Simulation summary

formula; space group; system; functional; remark; defect formation enthalpy ΔH_f [eV]
SnPtS₄; P3̄m1; neutral hydrogen at an interstitial site, supercell size: 36 atoms, reference: pure elements; r²SCAN+D3(BJ); -; 0.91
CaAgBi; Cmc2₁; neutral vacancy on the silver sublattice, supercell size: 24 atoms, reference: pure elements; BLYP; doubtful: it includes the strain energy of another functional's geometry; -0.13
PdNi₂Ag₃In₉; P3m1; neutral vacancy on the indium sublattice (next to 3 Ag, 6 In, 1 Ni and 1 Pd), supercell size: 45 atoms, reference: pure elements; PBEsol; -; 1.24
Ti2TaAg3Al6; I4mm; neutral Ti-on-Ta antisite, 48-atom cell, from the pure elements; r²SCAN+rVV10; -; -0.35
BSiPN₄; R3; neutral antisite silicon on the phosphorus sublattice, supercell size: 49 atoms, reference: pure elements; PBEsol; -; 0.54
Ta₃WS₆Se₂; Imm2; neutral antisite selenium on the sulfur sublattice (next to 2 Ta and 1 W), supercell size: 24 atoms, reference: pure elements; LDA; doubtful: it includes the strain energy of another functional's geometry; 0.67
BaCaMgAu2; I-4m2; neutral Au vacancy, 25-atom cell, from the pure elements; PBEsol; -; 1.60
Ir3Ni; P4/mmm; neutral Ni vacancy, 32-atom cell, Ir-rich; PET-OMat-S (machine-learned potential); -; 1.80
Hf₂Ti₂Al₃; Cmmm; neutral antisite hafnium on the titanium sublattice, supercell size: 28 atoms, reference: pure elements; PBEsol; -; 0.04
Ga₄Al₄N₇As; Cm; neutral vacancy on the gallium sublattice (site 1 of 4), supercell size: 32 atoms, reference: pure elements; HSE06; doubtful: it includes the strain energy of another functional's geometry; 0.68
MgHg₄STe₄; Imm2; neutral antisite sulfur on the tellurium sublattice (site 1 of 4), supercell size: 50 atoms, reference: pure elements; PBEsol; -; 0.03
Sr₄YSe₅; I4/m; neutral strontium interstitial, supercell size: 30 atoms, reference: pure elements; SCAN; doubtful: it includes the strain energy of another functional's geometry; 4.92
BaLaNO; Pmc2₁; neutral fluorine at an interstitial site, supercell size: 32 atoms, reference: pure elements; vdW-DF-C09; doubtful: it includes the strain energy of another functional's geometry; -4.87
HfPtPd₂; P4/mmm; neutral vacancy on the hafnium sublattice, supercell size: 32 atoms, reference: pure elements; r²SCAN; -; 4.02
Y₂ScNiCu₂Al₃; Amm2; neutral aluminum interstitial, supercell size: 36 atoms, reference: pure elements; SevenNet-0 (machine-learned potential); -; 0.99
IrPt₃; Pm3̄m; neutral hydrogen at an interstitial site, 32-site supercell, μ_Ir at the Ir-rich limit; PBEsol; -; 0.50
Ba₂CuTeO₆; I4/mmm; neutral hydrogen at an interstitial site, supercell size: 30 atoms, reference: pure elements; PBEsol; -; -0.74
BaBiO₃; R3; neutral vacancy on the barium sublattice (site 2 of 2), supercell size: 30 atoms, reference: pure elements; r²SCAN; doubtful: it includes the strain energy of another functional's geometry; 7.16
SrLa₃Al₈; Cm; neutral antisite lanthanum on the aluminum sublattice (site 1 of 4), supercell size: 36 atoms, reference: pure elements; r²SCAN+SOC; doubtful: it includes the strain energy of another functional's geometry; 1.83
Mg₂Ni₃In; P6₃/mmc; neutral vacancy on the indium sublattice, supercell size: 36 atoms, reference: pure elements; r²SCAN+rVV10; doubtful: it includes the strain energy of another functional's geometry; 2.32
BaPbCl₄; P4/mmm; neutral vacancy on the lead sublattice, supercell size: 24 atoms, reference: pure elements; PBEsol; doubtful; 5.56
Rb2Mo3As3; P-6m2; neutral Mo vacancy (site 2 of 2), 32-atom cell, from the pure elements; MACE-MPA-0 (machine-learned potential); doubtful; 1.32
Sr3FeN3; P63/m; neutral Fe vacancy, 28-atom cell, from the pure elements; SOGGA; doubtful: it includes the strain energy of another functional's geometry; 4.58
Zn₆S₅Se; P31m; neutral vacancy on the zinc sublattice (site 2 of 3), supercell size: 36 atoms, reference: pure elements; r²SCAN+D4; -; 4.37